First-principles data

Compound; Symmetry; System; Theory; Remark; Result; experiment
MgLaZn2In; I-4m2; -; DFT (PBEsol); -; density of states within about 0.4 eV of the Fermi energy 0.567 states/eV per atom; -
FeNi3 intermetallic; Fmmm; -; DFT (PBEsol); -; "density of states within about 0.4 eV of the Fermi energy 0.858 states/eV per atom; spin polarization near the Fermi level -54.42 %; max. atomic spin moment ms 2.821 μ_B"; FeNi3 (phase not stated): ordered moment = 2.97 μB (for Fe, ordered alloy, order about 0.9 assumed, neutron diffraction)
hafnium titanium nickel silicide Hf2TiNi4Si4; Immm; -; r2SCAN meta-GGA; -; density of states within about 0.4 eV of the Fermi energy 0.381 states/eV per atom; -
Ti2TaNbC2; P3m1; -; LDA+SOC; -; density of states within about 0.4 eV of the Fermi energy 0.753 states/eV per atom; -
TiPd2 intermetallic; I4/mmm; Au replacing Ti (Au_Ti), 11.1% Au-doped; TASK; -; density of states within about 0.4 eV of the Fermi energy 0.515 states/eV per atom; -
ordered InP0.25As0.75; R-3m; neutral missing P atom (V_P), 32-atom host supercell; DFT (PBEsol); -; density of states within about 0.4 eV of the Fermi energy 0.427 states/eV per atom; -
Ta4CoP; I422; neutral Co-on-P antisite, 24-atom cell; HSE06 hybrid DFT; -; density of states within about 0.4 eV of the Fermi energy 0.486 states/eV per atom; -
UNCl; P4/nmm; Se replacing Cl (Se_Cl), 25% Se-doped; DFT (PBEsol); -; "density of states within about 0.4 eV of the Fermi energy 1.638 states/eV per atom; spin polarization near the Fermi level 90.98 %; total spin moment per cell 6.971 μ_B; max. atomic spin moment ms 1.425 μ_B"; -
strontium gallium silicide Sr4GaSi3; Pmm2; Ge replacing Si (Ge_Si) (site 1 of 3), 1 in every 12 substituted; SG4; -; density of states within about 0.4 eV of the Fermi energy 0.443 states/eV per atom; -
SnPt4Se10; P-3m1; Ga substituting for Sn, 1 in 4; optPBE-vdW; -; density of states within about 0.4 eV of the Fermi energy 0.216 states/eV per atom; -
strontium zinc aluminum silicide SrZn2AlSi; I4mm; neutral missing Si atom (V_Si), 25-atom host supercell; HSE06 hybrid DFT; -; density of states within about 0.4 eV of the Fermi energy 0.256 states/eV per atom; -
magnesium silicide Mg9Si5; P63/m; Sb replacing Mg (Sb_Mg) (11-fold site), 1 in every 18 substituted; MS-PBEl; -; density of states within about 0.4 eV of the Fermi energy 0.141 states/eV per atom; -
WMoPtAl9 intermetallic; P312; neutral missing Al atom (V_Al) (site 3 of 4), 36-atom host supercell; optPBE-vdW; -; density of states within about 0.4 eV of the Fermi energy 0.484 states/eV per atom; -
ordered LaPt2Ge0.5Si1.5; P-4m2; neutral interstitial N atom (N_i), 30-atom host supercell; BEEF-vdW; -; density of states within about 0.4 eV of the Fermi energy 0.431 states/eV per atom; -
Sc2Pt3Al intermetallic; R-3m; neutral Al-on-Pt antisite defect (Al_Pt), 24-atom host supercell; r2SCAN meta-GGA; -; density of states within about 0.4 eV of the Fermi energy 0.499 states/eV per atom; -
Mo3VS6Se2; P3m1; -; HSE06+D3(BJ); -; "density of states within about 0.4 eV of the Fermi energy 0.062 states/eV per atom; spin polarization near the Fermi level 30.36 %; max. atomic spin moment ms 1.196 μ_B"; -
Co11PbSi4; Pm-3m; -; DFT (PBEsol); -; "density of states within about 0.4 eV of the Fermi energy 1.156 states/eV per atom; spin polarization near the Fermi level -56.42 %; max. atomic spin moment ms 1.433 μ_B; E_MCA (positive: easy axis, negative: easy plane) 0.000 meV atom⁻¹; MAE per unit volume (positive for easy-axis anisotropy) 0.000 MJ/m³; orbital magnetic moment μL of the most magnetic species 0.066 μ_B"; -
ordered TiIn0.5Al0.5; P4/mmm; Nb replacing Ti (Nb_Ti), 1 in every 16 substituted; r2SCAN meta-GGA; -; density of states within about 0.4 eV of the Fermi energy 0.723 states/eV per atom; -
Zr8C4N3O; R-3m; neutral missing Zr atom (V_Zr) (next to 3 C and 3 N), 32-atom host supercell; AM05; -; density of states within about 0.4 eV of the Fermi energy 0.239 states/eV per atom; -
VNiP; P-62m; O substituting for P (3-fold site), 1 in 9; DFT (PBEsol); -; density of states within about 0.4 eV of the Fermi energy 0.945 states/eV per atom; -
Sr2AuIn7 intermetallic; Cmm2; Ba replacing Sr (Ba_Sr) (next to 16 In), 1 in every 6 substituted; r2SCAN meta-GGA; -; density of states within about 0.4 eV of the Fermi energy 0.302 states/eV per atom; -
Ag3Sn intermetallic; Pm-3m; Au replacing Ag (Au_Ag), 1 in every 24 substituted; DFT (PBEsol); doubtful; density of states within about 0.4 eV of the Fermi energy 0.287 states/eV per atom; -
Ca4MgAg5 intermetallic; P4/mmm; -; vdW-DF2; -; density of states within about 0.4 eV of the Fermi energy 0.579 states/eV per atom; -
barium silver antimonide BaAg2Sb2; Cmme; Sr replacing Ba (Sr_Ba), 1 in every 6 substituted; DFT (PBEsol); -; density of states within about 0.4 eV of the Fermi energy 0.297 states/eV per atom; -
AuCu intermetallic; Pmma; Pd replacing Au (Pd_Au), 1 in every 16 substituted; r2SCAN+SOC; -; density of states within about 0.4 eV of the Fermi energy 0.273 states/eV per atom; -
calcium copper nitride Ca2CuN2; I4/mmm; Ag replacing Cu (Ag_Cu), 1 in every 9 substituted; HSE06 hybrid DFT; -; density of states within about 0.4 eV of the Fermi energy 0.453 states/eV per atom; -
Mo3TiS6Se2; Pmm2; neutral S-on-Se antisite defect (S_Se), 24-atom host supercell; rVV10; -; density of states within about 0.4 eV of the Fermi energy 0.381 states/eV per atom; -
TiAu2; I4/mmm; Ta substituting for Ti, 1 in 9; BLYP; -; "density of states within about 0.4 eV of the Fermi energy 0.692 states/eV per atom; spin polarization near the Fermi level 29.38 %; total spin moment per cell 4.009 μ_B; max. atomic spin moment ms 0.465 μ_B"; -
YCo5; P6/mmm; -; DFT-LDA; -; "density of states within about 0.4 eV of the Fermi energy 1.567 states/eV per atom; spin polarization near the Fermi level -57.04 %; max. atomic spin moment ms 1.373 μ_B"; ordered moment = 1.72 μB (CaCu5 type, for Co, 3g site, neutron diffraction)
magnesium manganese silicide MgMnSi; P4/nmm; neutral missing Si atom (V_Si), 24-atom host supercell; DFT (PBEsol); -; "density of states within about 0.4 eV of the Fermi energy 0.591 states/eV per atom; spin polarization near the Fermi level -14.86 %; total spin moment per cell 15.85 μ_B; max. atomic spin moment ms 2.354 μ_B"; -
SnAl3IrY3Ge; P3; neutral missing Al atom (V_Al), 27-atom host supercell; r2SCAN meta-GGA; -; density of states within about 0.4 eV of the Fermi energy 0.319 states/eV per atom; -
Co7NiCu4 intermetallic; P3m1; Pd replacing Co (Pd_Co) (site 4 of 7), 4.76% Pd-doped; r2SCAN meta-GGA; -; "density of states within about 0.4 eV of the Fermi energy 0.671 states/eV per atom; spin polarization near the Fermi level -52.82 %; total spin moment per cell 36.35 μ_B; max. atomic spin moment ms 1.890 μ_B"; -